compound	space group	method	Debye temperature (elastic) [K]
tetragonal NaIn3P2S2	No. 115	PBEsol	227.4